Computed values

1. Mn2Pt9Sb (P4/mmm): r²SCAN abs(CQ) for Sb 67.2 MHz, maximum antimony nuclear quadrupole resonance (NQR) frequency 20.2 MHz
2. triclinic C17H15BrO3 (P-1): r2SCAN+rVV10 electric field gradient Vzz at Br 75.7 ×10²¹ V/m², EFG asymmetry (Br) 0.14, abs(CQ) for Br 565 MHz, maximum bromine nuclear quadrupole resonance (NQR) frequency 283 MHz